DFT results

Ca2PdAuP2 (space group P-6m2)
functional: r²SCAN
calculated fundamental gap including spin–orbit effects: 0.00 eV

Hf3ZrRh2 (space group P4mm)
functional: r²SCAN
calculated fundamental gap including spin–orbit effects: 0.00 eV

La4GeSb2Te (space group P2/m)
functional: HSE
calculated fundamental gap including spin–orbit effects: 0.00 eV

AmBi2O4Br (space group P4/mmm)
functional: r²SCAN
calculated fundamental gap including spin–orbit effects: 0.00 eV

MgTiPt14 (space group P4/mmm)
functional: r²SCAN
calculated fundamental gap including spin–orbit effects: 0.00 eV

In2Au8Y (space group C2/m)
functional: r²SCAN
calculated fundamental gap including spin–orbit effects: 0.00 eV

ZrRhIrAl (space group F-43m)
functional: r²SCAN
calculated fundamental gap including spin–orbit effects: 0.00 eV

AgAuZn5 (space group Imma)
functional: r²SCAN
calculated fundamental gap including spin–orbit effects: 0.00 eV

Sc2Pt6B (space group R-3m)
functional: r²SCAN
calculated fundamental gap including spin–orbit effects: 0.00 eV

Y6Cu5Au (space group Cmmm)
functional: r²SCAN
calculated fundamental gap including spin–orbit effects: 0.00 eV

Ga2Zn2Hf3 (space group Immm)
functional: r²SCAN
calculated fundamental gap including spin–orbit effects: 0.00 eV

Sn3AgCa (space group Cm)
functional: r²SCAN
calculated fundamental gap including spin–orbit effects: 0.00 eV

Fr2NaI (space group P4/mmm)
functional: HSE
calculated fundamental gap including spin–orbit effects: 0.00 eV

Rb2CrI6 (space group Fm-3m)
functional: r²SCAN+U+rVV10
calculated fundamental gap including spin–orbit effects: 0.00 eV

TaNiSr2O6 (space group Fm-3m)
functional: r²SCAN+U
calculated fundamental gap including spin–orbit effects: 0.00 eV

SnAg2KCl8 (space group P-1)
functional: r²SCAN+rVV10
calculated fundamental gap including spin–orbit effects: 0.00 eV

Pt3PdCa2As4 (space group P-4m2)
functional: HSE
calculated fundamental gap including spin–orbit effects: 0.00 eV

Cd8Te7Se (space group F-43m)
functional: HSE
calculated fundamental gap including spin–orbit effects: 1.11 eV

AgPt2Y2 (space group P4/mbm)
functional: r²SCAN
calculated fundamental gap including spin–orbit effects: 0.00 eV

La2IrPtZn (space group P4/nmm)
functional: r²SCAN
calculated fundamental gap including spin–orbit effects: 0.00 eV

ScAsTe (space group P4/nmm)
functional: HSE
calculated fundamental gap including spin–orbit effects: 0.00 eV

AuAgSr2 (space group Pmc2_1)
functional: r²SCAN
calculated fundamental gap including spin–orbit effects: 0.00 eV

PtPdLi2H6 (space group R-3)
functional: HSE
calculated fundamental gap including spin–orbit effects: 0.00 eV

BiScSbO6 (space group P-31c)
functional: HSE
calculated fundamental gap including spin–orbit effects: 0.00 eV

Zn9Pt2Y3 (space group Immm)
functional: r²SCAN
calculated fundamental gap including spin–orbit effects: 0.00 eV

Bi3CeTl4Se8 (space group R-3m)
functional: r²SCAN+rVV10
calculated fundamental gap including spin–orbit effects: 0.00 eV

Ni2CoTe2 (space group Ibam)
functional: HSE
calculated fundamental gap including spin–orbit effects: 0.00 eV

IrRh2Se6 (space group C2/m)
functional: r²SCAN
calculated fundamental gap including spin–orbit effects: 0.00 eV

PaLa2Rb3S6 (space group C2/m)
functional: r²SCAN+rVV10
calculated fundamental gap including spin–orbit effects: 0.00 eV

Am2RbCl8 (space group C2/m)
functional: r²SCAN+rVV10
calculated fundamental gap including spin–orbit effects: 0.00 eV

Nb4VW3 (space group Pmmm)
functional: r²SCAN
calculated fundamental gap including spin–orbit effects: 0.00 eV

InPtRhHf (space group I-4m2)
functional: r²SCAN
calculated fundamental gap including spin–orbit effects: 0.00 eV